an Ag₉Cu(110) slab in No. 83 (9.0 Å film) was studied in DFT-LDA, where its density of states N(E) averaged over approximately EF ± 0.2 eV equals 0.306 states/eV per atom.

Within GGA-PBEsol, the (010) surface of Sc4CN in C2/m (8.1 Å film) is found to have a density of states N(E) averaged over approximately EF ± 0.2 eV of 0.938 states/eV per atom.

A (100)-oriented slab of AlMg₄Pd (about 10 Å thick, with In for the outermost Mg) was studied in MS-B86bl, where its density of states N(E) averaged over approximately EF ± 0.2 eV equals 0.381 states/eV per atom.

Within DFT-LDA, Hf₂IrMn in No. 123 (remark: doubtful) is found to have a density of states N(E) averaged over approximately EF ± 0.2 eV of 0.282 states/eV per atom and an average vF of 2.655 10⁵ m/s.

Hg2CuTi-type CoGaMn₂ was studied in HSE06 hybrid DFT (remark: doubtful: the run may have ended in a false, metastable or unconverged electronic or spin state), where its density of states N(E) averaged over approximately EF ± 0.2 eV equals 0.195 states/eV per atom, its spin polarization near the Fermi level equals 44.04 % and its highest spin magnetic moment among all atomic sites equals 3.697 μB.

AuBiIn₂Sn in No. 156 was studied in r2SCAN meta-GGA, where its density of states N(E) averaged over approximately EF ± 0.2 eV equals 0.446 states/eV per atom.

In₂Pt₂Sr in No. 12 was studied in GGA-PBEsol, where its density of states N(E) averaged over approximately EF ± 0.2 eV equals 0.421 states/eV per atom, its shear modulus (VRH average) equals 24.57 GPa, its VRH-averaged elastic modulus E equals 66.58 GPa, its isotropic Poisson ratio (VRH) equals 0.355, its isotropic aggregate VP equals 3.294 km s⁻¹ and its S-wave velocity of the polycrystalline material equals 1.563 km s⁻¹.

Within HSE06 hybrid DFT, AlLiMoOs in No. 216 is found to have a density of states N(E) averaged over approximately EF ± 0.2 eV of 0.054 states/eV per atom.